Calculated properties

## TiNi4Au in F-43m, no. 216, at a pressure of 7.5 GPa
LDA results
electronic density of states near the Fermi level (within about 0.2 eV): 0.631 states/eV per atom

## L12 YPd3 in Pm-3m, no. 221
rev-vdW-DF2 results
electronic density of states near the Fermi level (within about 0.2 eV): 0.516 states/eV per atom
average Fermi velocity: 4.374 10⁵ m/s
Hill-averaged shear modulus GH: 59.28 GPa
modulus of elasticity (Hill average): 155.4 GPa
elastic constant C11: 193.0 GPa
elastic constant C12: 109.0 GPa

## WMn2Zn in P4/mmm
GGA-PBEsol results
electronic density of states near the Fermi level (within about 0.2 eV): 0.910 states/eV per atom
average Fermi velocity: 1.576 10⁵ m/s
spin polarization around the Fermi energy: -68.73 %
Hill-averaged shear modulus GH: 103.8 GPa
modulus of elasticity (Hill average): 268.1 GPa
elastic constant C11: 333.8 GPa

## Fe5Co3NiPd in Cm, no. 8, under uniaxial strain of +1.5% in the [010] direction
GGA-PBEsol results
electronic density of states near the Fermi level (within about 0.2 eV): 0.823 states/eV per atom
spin polarization around the Fermi energy: -61.62 %
maximum local spin moment: 2.776 μ_B
energy relative to the unstrained structure: 1.528 meV per atom
tension-positive uniaxial stress: 3.036 GPa

## NbW4PtAl2 in Pm
rVV10 results
electronic density of states near the Fermi level (within about 0.2 eV): 0.604 states/eV per atom

## PbCdS2 in P4/mmm
HSE06 results
electronic density of states near the Fermi level (within about 0.2 eV): 0.063 states/eV per atom

## Ta2NbB6 in R-3m
LAK results
electronic density of states near the Fermi level (within about 0.2 eV): 0.315 states/eV per atom

## Co2NiGa in P4/mmm, no. 123, cell parameters taken from Pt2NiGa
r²SCAN results
electronic density of states near the Fermi level (within about 0.2 eV): 0.745 states/eV per atom
average Fermi velocity: 3.010 10⁵ m/s
spin polarization around the Fermi energy: -46.15 %
Hill-averaged shear modulus GH: 42.24 GPa
modulus of elasticity (Hill average): 104.2 GPa
elastic constant C11: 106.3 GPa